When TiCoSi (Pnma, No. 62) (-1% uniaxial strain along [100]) is calculated with GGA-PBEsol, the mean density of states in a window of roughly ±0.4 eV centred on EF is 0.770 states/eV per atom, the energy relative to the unstrained structure is 1.105 meV per atom and the σ (uniaxial, tension positive) is -2.447 GPa.
We ran AM05 on Hf4Ta4Ti7Mn (P-43m, No. 215) (on the lattice of Hf4Ta4MnRu7) and found that its mean density of states in a window of roughly ±0.4 eV centred on EF is 1.500 states/eV per atom.
When Co8Al (I4/mmm, No. 139) (spins ferromagnetic) is calculated with r²SCAN, the mean density of states in a window of roughly ±0.4 eV centred on EF is 0.662 states/eV per atom, the degree of spin polarisation around EF is -57.11 % and the largest local spin magnetic moment μ_spin is 1.846 Bohr magnetons.
When Y6Cu6InGe2 (C2/m, No. 12) (at 5 GPa) is calculated with r²SCAN, the mean density of states in a window of roughly ±0.4 eV centred on EF is 0.566 states/eV per atom.
We ran GGA-PBEsol on Pb4Si7C (Pm) and found that its mean density of states in a window of roughly ±0.4 eV centred on EF is 0.284 states/eV per atom.
We ran r2SCAN+D3(BJ) on ordered SnS1.2Te0.8 (P3m1, No. 156) (-0.8% biaxial strain in the (0001) plane) and found that its mean density of states in a window of roughly ±0.4 eV centred on EF is 0.263 states/eV per atom and its average of the two in-plane principal stresses (tension taken as positive) is -0.919 GPa.
When MgIn2SiSn2 (Ibam, No. 72) (on the lattice of MgIn2GaSn2) is calculated with HSE, the mean density of states in a window of roughly ±0.4 eV centred on EF is 0.320 states/eV per atom.
We ran r²SCAN on ScNi2Si3 (I4/mmm, No. 139) (+2% uniaxial strain along [100]) and found that its mean density of states in a window of roughly ±0.4 eV centred on EF is 0.461 states/eV per atom, its energy relative to the unstrained structure is 3.080 meV per atom and its σ (uniaxial, tension positive) is 3.631 GPa.
When Mg2Ga (P-62c, No. 190) (at 8 GPa) is calculated with DFT-LDA, the mean density of states in a window of roughly ±0.4 eV centred on EF is 0.321 states/eV per atom.
We ran GGA-PBEsol on CaGaGe (P63/mmc, No. 194) and found that its mean density of states in a window of roughly ±0.4 eV centred on EF is 0.225 states/eV per atom.
When Ir2Sb5O12 (C2/m) (on the lattice of Ir2Bi5O12) is calculated with GGA-PBEsol, the mean density of states in a window of roughly ±0.4 eV centred on EF is 0.289 states/eV per atom.
We ran HSE on FeCo2Ir2ZnGa2 (Imma) and found that its mean density of states in a window of roughly ±0.4 eV centred on EF is 0.284 states/eV per atom, its degree of spin polarisation around EF is -12.87 % and its largest local spin magnetic moment μ_spin is 3.382 Bohr magnetons.
We ran v2-sregTM on TiOsPb (Cmcm, No. 63) and found that its mean density of states in a window of roughly ±0.4 eV centred on EF is 0.652 states/eV per atom.
We ran optB86b-vdW on PuIn2 (Cmmm, No. 65) (+0.75% biaxial strain in the (100) plane) (remark: not the ground state) and found that its mean density of states in a window of roughly ±0.4 eV centred on EF is 2.455 states/eV per atom and its largest local spin magnetic moment μ_spin is 5.212 Bohr magnetons.
When Ta3As2 (P4/m) is calculated with optB88-vdW+SOC, the mean density of states in a window of roughly ±0.4 eV centred on EF is 0.519 states/eV per atom.
We ran HSE on PtSbS (P213, No. 198) (at 4 GPa) and found that its mean density of states in a window of roughly ±0.4 eV centred on EF is 0.328 states/eV per atom.
We ran r²SCAN on Ti2Co5NiAl4 (I4/mmm) (+0.5% uniaxial strain along [001]) and found that its mean density of states in a window of roughly ±0.4 eV centred on EF is 0.679 states/eV per atom, its energy relative to the unstrained structure is 0.266 meV per atom and its σ (uniaxial, tension positive) is 0.761 GPa.
We ran r2SCAN+SOC on Co6HfTaTiSi6 (Fmm2, No. 42) and found that its mean density of states in a window of roughly ±0.4 eV centred on EF is 0.485 states/eV per atom.
We ran optB88-vdW on ordered Ta0.5Nb0.5ZrTi2As2 (Amm2, No. 38) and found that its mean density of states in a window of roughly ±0.4 eV centred on EF is 0.690 states/eV per atom.
When Cu9In4 (P-43m) (at 7.5 GPa) is calculated with OFR2, the mean density of states in a window of roughly ±0.4 eV centred on EF is 0.181 states/eV per atom.
We ran r2SCAN-L on TiMo2S8 (C2/m, No. 12) and found that its mean density of states in a window of roughly ±0.4 eV centred on EF is 0.477 states/eV per atom.
When GeW4Se10 (P-3m1, No. 164) is calculated with GFN1-xTB (tight binding), the mean density of states in a window of roughly ±0.4 eV centred on EF is 0.352 states/eV per atom.
We ran DFT-LDA on NbMo3S7Se (P3m1) and found that its mean density of states in a window of roughly ±0.4 eV centred on EF is 0.207 states/eV per atom.
We ran GGA-PBEsol on ordered Ta0.5Nb0.5Au4Ag (P4/mmm, No. 123) (+1.5% uniaxial strain along [001]) and found that its mean density of states in a window of roughly ±0.4 eV centred on EF is 0.457 states/eV per atom and its σ (uniaxial, tension positive) is 0.747 GPa.